Fe₃Mn₂, film, in (001) orientation,, around 13 Å thick, {310} surface in the parent cubic setting, substitutional Co on the outermost Mn sites | GGA-PBEsol | mean distance to the nearest neighbour 2.370 Å | height between the outermost atoms 12.18 Å | distance from a replaced site to the nearest atom of the rest of the film 2.319 Å
PdMnTe₂ [P-3m1], (10-10) slab, t_film = 7.1 Å | GGA-PBEsol | mean distance to the nearest neighbour 2.722 Å | distance between the film's outermost nuclei 5.892 Å | shortest distance between two atoms 2.712 Å
BAs (boron arsenide) [P6₃/mmc], two-dimensional structure, 1L | r²SCAN | ionization energy 5.12 eV
AlSc₃N₄ [R-3m], neutral missing scandium atom (v_Sc) (site 1 of 2), 32-atom cell, μ_i = μ_i(pure element) | GGA-PBE (remark: doubtful: it includes the strain energy of another functional's geometry) | formation energy 9.38 eV
ZnSnSeTe [R3m], neutral missing selenium atom (v_Se), 28-atom cell, μ_i = μ_i(pure element) | LDA (remark: doubtful: it includes the strain energy of another functional's geometry) | formation energy 2.29 eV
Ta3Sb [Pm-3n] | GGA-PBE | density of states within about 0.4 eV of the Fermi level 0.471 states/eV per atom
CuAu, film, in (110) orientation,, roughly 10 Å in thickness, outermost Au sites occupied by Zn | GGA-PBE (remark: doubtful) | density of states within about 0.2 eV of the Fermi level 0.389 states/eV per atom
Sn₂ZrS₅Se [P3m1], arsenic on the selenium site (As_Se), 1 in every 4 substituted | PBE+D3(BJ) (remark: doubtful: the moment doesn't fit the electron count, so bands are partly filled on this k-mesh) | net spin moment of the cell 0.778 μB | largest spin moment on one atom 0.203 μB
SnP₃ (tin triphosphide) [R-3m], (10-11) slab, t_film = 10.9 Å | GGA-PBEsol | work function 4.43 eV
GaInAsSb [R3m], (11-20) slab, t_film = 8.5 Å | GGA-PBE | ionization energy 4.71 eV
Ta2AsP [Pc] | r2SCAN+rVV10 (remark: doubtful: it includes the strain energy of another functional's geometry) | energy of mixing from TaAs and TaP in the I41md structure 19.41 meV/atom
beta-GaSe [P63/mmc], Bi substituting for Se, under -0.8% of biaxial strain in the (0001) plane, 25% Bi | PBE+D3(BJ) | lattice constant a 3.737 Å | lattice constant c 16.77 Å | mean distance from the doped site to its 3 nearest neighbours 2.806 Å | change in volume per atom 4.371 %
Rh₃Hf₃Si₂Ge [P3], gallium on the silicon site (Ga_Si) (next to 3 Hf and 6 Rh), 1 in every 6 substituted | GGA-PBE | density of states within about 0.4 eV of the Fermi level 0.560 states/eV per atom
Hf₂SrBaO₆ [I-42m] | GGA-PBE | volume 14.5 Å³ per atom
Al₂Zr₄CN [P-3m1], phosphorus on the carbon site (P_C), 1 in every 4 substituted | GGA-PBEsol | density of states within about 0.4 eV of the Fermi level 0.391 states/eV per atom
GaAlN2 [P3m1] | PBE+D3 | volume 11.0 Å³ per atom